clean Si(001)-(2×1) with a single substitutional As in the top layer, at the nearest equivalent site not directly bonded to the reaction site, reaction AsH3(g) → AsH2* + H* (dissociative adsorption) at the two atoms of one dimer (bare Si and bare Si), A = 2.36 nm² per surface cell; RPBE//r2SCAN+rVV10 (remark: not checked against measurements); energy of reaction, from isolated reactants to product: -1.94 eV
bare TiN(100), reaction Ru(EtCp)2 → C14H17Ru* + H* (by C-H scission, on the surface's metal atoms; Ru(EtCp)2 = bis(ethylcyclopentadienyl)ruthenium) at a full inhibitor layer of hexamethyldisilazane (bound by SiMe3(NHSiMe3) → Si2C6H18N* + ½ H2; 1.7 per nm²), less one molecule per cell,, 1.78 nm² cell; rev-vdW-DF2//r2SCAN+rVV10 (remark: not checked against measurements; its electronic state is in doubt; other bonds change too); energy of the adsorbed products relative to the separated reactants: -0.09 eV
bare Pt(111), reaction MoO2Cl2 → MoO2Cl* + Cl* at a full inhibitor layer of 3-hexyne (bound by hexyne → C6H9* + ½ H2; 3.0 per nm²), 1.67 nm² cell; r2SCAN+rVV10 (remark: not checked against measurements); energy of the adsorbed products relative to the separated reactants: 0.90 eV
bare copper(111), reaction Zr(NMe2)4 → Zr(NMe2)3* + NMe2* (Zr(NMe2)4 = tetrakis(dimethylamido)zirconium) at a full inhibitor layer of acetic acid (bound by AcOH → C2H3O2* + ½ H2; 6.7 per nm²), less one molecule per cell,, A = 1.48 nm² per cell; r2SCAN+rVV10 (remark: not checked against measurements; the inhibitors move aside, over an unknown barrier); energy of the adsorbed products relative to the separated reactants: -1.30 eV
HCO* → CO* + H* on the Sc/Si-terminated ScSi(010) surface (lattice constants c < a < b); r2SCAN+rVV10//rev-vdW-DF2 (remark: not checked against measurements; the program warned about an electronic state); ΔE_rxn (species adsorbed separately): 0.08 eV
the reaction Al(N(CH3)2)Cl* → AlCl* + N(CH3)2* on Al/Rh-terminated RhAl(110); optB88-vdW//rev-vdW-DF2 (remark: this method puts whole depositions too far uphill); ΔE_rxn (species adsorbed separately): 0.56 eV
amorphous HfO2 with 6.7 OH per nm², reaction [C6H6N]* + HfCp2Cl2 → Cl* + [C6H6N]Hf(C5H5)2Cl (HfCp2Cl2 = dichlorobis(cyclopentadienyl)hafnium) at a full inhibitor layer of aniline (bound by aniline + OH* → C6H6N* + H2O; 4.2 per nm²), less one molecule per cell,, 1.19 nm² cell; rev-vdW-DF2//r2SCAN+rVV10 (remark: not checked against measurements; one patch of a glass that a learned potential made); energy of the adsorbed products relative to the separated reactants: -0.74 eV; reaction energy between isolated reactants and isolated products: 0.40 eV
*(CH3)2NNH2 → *CH3N(CH2)NH2 + *H over Ru(0001); RPBE//rev-vdW-DF2 (remark: not checked against measurements); ΔE_rxn (species adsorbed separately): -0.31 eV
surface reaction C5H4(C2H5)* + O* → cyclo[C(CH2CH2)CHCHCHCH]* + OH* on the (110) facet of Mo; optB88-vdW//rev-vdW-DF2 (remark: not checked against measurements); ΔE_rxn (species adsorbed separately): 0.64 eV
bare tungsten(110), reaction MoO2Cl2 → MoO2Cl* + Cl* at a full inhibitor layer of aniline (bound by aniline → C6H6N* + ½ H2; 2.0 per nm²), less one molecule per cell,, A = 1.48 nm² per cell; optB88-vdW//r2SCAN+rVV10 (remark: not checked against measurements); energy of the adsorbed products relative to the separated reactants: -4.91 eV
the reaction AlH3I* → AlH3* + I* on Al-terminated θ-CuAl2(001); optB88-vdW//rev-vdW-DF2 (remark: this method puts whole depositions too far uphill); ΔE_rxn (species adsorbed separately): 0.10 eV
the reaction CHOH* → HCO* + H* on Si-terminated hexagonal MoSi2(10-11); r2SCAN+rVV10//rev-vdW-DF2 (remark: not checked against measurements); ΔE_rxn (species adsorbed separately): -0.84 eV
amorphous SiO2 with 4.1 OH per nm², reaction Mo(cht)(CO)3 → Mo(cht)(CO)2* + CO (Mo(cht)(CO)3 = tricarbonyl(cycloheptatriene)molybdenum) at a full inhibitor layer of acetic acid (bound by AcOH + OH* → C2H3O2* + H2O; 3.4 per nm²), 1.45 nm² cell; rev-vdW-DF2//r2SCAN+rVV10 (remark: not checked against measurements; a spectator ligand has slipped on or left its metal; one patch of a glass that a learned potential made; the separated products may be too high; the slab has a lower form); reaction energy between isolated reactants and isolated products: 1.80 eV
the reaction CH3CHC(O)CHCHCHC* → CH2CHC(O)CHCHCHC* + H* on Rh(111); optB88-vdW//rev-vdW-DF2 (remark: not checked against measurements); ΔE_rxn (species adsorbed separately): -0.05 eV
reaction Ti(CH3CH(CH2)CH3)Cl3* + H* → TiCl3* + CH3CH(CH3)CH3* on Al-terminated γ-TiAl(110); rev-vdW-DF2 (remark: this method puts whole depositions too far uphill); ΔE_rxn (species adsorbed separately): 0.13 eV
Co(C2H5)Cl* fragmentation step giving CoCl* + C2H5* on a CoAl(110) slab with an Al/Co mixed termination; optB88-vdW//rev-vdW-DF2 (remark: this method puts whole depositions too far uphill; the program warned about an electronic state); ΔE_rxn (species adsorbed separately): -0.23 eV